We ran r2SCAN+rVV10 on Si-site Be in SiO2 [P6322, hexagonal] (1 out of 12) (remark: doubtful: the cell's symmetry or starting geometry may have kept it from a lower structure) and found that its largest spin moment on one atom is 0.375 μB.